Relaxed structures from a DFT study of Rh(acac)3 adsorbed on Al/Rh-terminated RhAl(110)

They can include metastable forms and reference structures, such as a clean host or a free molecule. Learned potentials proposed many of the starting structures, and made any amorphous part.

A slab (Al56C15H21O6Rh57), relaxed in rev-vdW-DF2 with the first 56 atoms held:
155
Lattice="14.6469 0 0 -4.8823 12.0831 0 0 0 27.5" pbc="T T F"
Al 3.662 0 6
Al 10.985 0 6
Rh 1.221 0.863 6
Rh 8.544 0.863 6
Al 6.103 1.726 6
Al 13.426 1.726 6
Rh 3.662 2.589 6
Rh 10.985 2.589 6
Al 1.221 3.452 6
Al 8.544 3.452 6
Rh -1.221 4.315 6
Rh 6.103 4.315 6
Al 3.662 5.178 6
Al 10.985 5.178 6
Rh 1.221 6.042 6
Rh 8.544 6.042 6
Al -1.221 6.905 6
Al 6.103 6.905 6
Rh 3.662 7.768 6
Rh 10.985 7.768 6
Al 1.221 8.631 6
Al 8.544 8.631 6
Rh -1.221 9.494 6
Rh 6.103 9.494 6
Al -3.662 10.357 6
Al 3.662 10.357 6
Rh 1.221 11.22 6
Rh 8.544 11.22 6
Al 0 0 8.114
Al 7.323 0 8.114
Rh 4.882 0.863 8.114
Rh 12.206 0.863 8.114
Al 2.441 1.726 8.114
Al 9.765 1.726 8.114
Rh 0 2.589 8.114
Rh 7.323 2.589 8.114
Al 4.882 3.452 8.114
Al 12.206 3.452 8.114
Rh 2.441 4.315 8.114
Rh 9.765 4.315 8.114
Al 0 5.178 8.114
Al 7.323 5.178 8.114
Rh -2.441 6.042 8.114
Rh 4.882 6.042 8.114
Al 2.441 6.905 8.114
Al 9.765 6.905 8.114
Rh 0 7.768 8.114
Rh 7.323 7.768 8.114
Al -2.441 8.631 8.114
Al 4.882 8.631 8.114
Rh 2.441 9.494 8.114
Rh 9.765 9.494 8.114
Al 0 10.357 8.114
Al 7.323 10.357 8.114
Rh -2.441 11.22 8.114
Rh 4.882 11.22 8.114
Rh 1.215 0.877 10.178
Rh 8.548 0.872 10.18
Al 6.114 1.731 10.229
Rh 3.647 2.629 10.198
Rh 10.995 2.602 10.204
Rh 6.103 4.315 10.184
Rh 1.22 6.003 10.233
Rh 8.546 6.009 10.177
Al -1.224 6.92 10.249
Al 6.104 6.898 10.233
Rh 3.665 7.76 10.175
Rh 10.978 7.767 10.152
Al 1.227 8.639 10.22
Al 8.527 8.629 10.222
Rh -1.22 9.5 10.159
Rh 6.095 9.489 10.176
Al -3.664 10.35 10.217
Al 3.667 10.36 10.237
Rh 1.235 11.221 10.174
Rh 8.543 11.211 10.158
Al -1.201 12.076 10.218
Al 6.098 12.076 10.224
Al 13.437 1.718 10.256
Al 8.545 3.445 10.252
Al 1.202 3.45 10.307
Rh -1.216 4.306 10.3
Al 3.661 5.178 10.266
Al 10.988 5.181 10.262
Rh 12.197 0.798 12.211
Rh 4.914 0.871 12.223
Rh 0.011 7.843 12.214
Rh 7.306 7.763 12.237
Rh 2.453 9.499 12.24
Rh 9.754 9.484 12.224
Rh -2.43 11.196 12.215
Rh 4.883 11.22 12.243
Al 2.535 1.643 12.283
Rh 7.332 2.587 12.256
Rh 9.822 4.37 12.348
Rh 4.9 6.042 12.252
Rh 12.104 6.144 12.314
Al 2.459 6.934 12.327
Al 9.698 6.965 12.323
Al 9.756 11.987 12.345
Al 9.759 1.725 12.394
Rh 0.102 2.417 12.409
Al 12.228 3.37 12.42
Al 4.906 3.455 12.394
Rh 2.408 4.301 12.432
Al 7.353 5.174 12.43
Al 4.879 8.644 12.434
Al -2.452 8.655 12.37
Al 7.312 10.319 12.427
Al 0.019 10.393 12.414
Al 2.464 12.077 12.438
Al -0.114 5.299 12.468
O 12.053 3.654 14.221
C 10.843 4.435 14.313
O 0.193 5.115 14.29
C 1.583 4.925 14.433
C 11.183 5.889 14.438
C 2.069 3.587 14.534
H 10.265 6.504 14.498
O -0.1 2.399 14.645
C 1.234 2.383 14.564
H 1.992 7.018 14.848
H 2.903 1.009 14.942
H 1.283 0.253 14.98
H 3.046 3.462 15.009
C 1.849 1.166 15.216
C 2.23 6.018 15.25
H -3.381 8.402 15.219
H 9.718 2.84 15.276
H 3.323 5.901 15.283
C 9.928 3.91 15.412
H 8.975 4.456 15.402
Rh -1.036 3.972 15.522
C 12.052 6.39 15.478
H -1.697 8.306 15.83
C -2.694 7.843 15.869
O -1.793 5.709 16.2
H 1.791 1.337 16.308
H 1.814 5.973 16.27
H 10.412 4.047 16.396
O 12.507 2.746 16.646
O 0.444 4.143 16.884
H -3.049 7.906 16.91
H 11.783 0.442 17.607
C 12.925 2.242 17.744
C 0.46 3.459 17.97
H 2.589 3.499 18.229
C 11.98 1.234 18.343
C -0.514 2.547 18.397
H 11.016 1.719 18.56
C 1.682 3.701 18.82
H 1.718 4.76 19.113
H 12.376 0.79 19.264
H -0.323 2.032 19.337
H 1.689 3.077 19.72
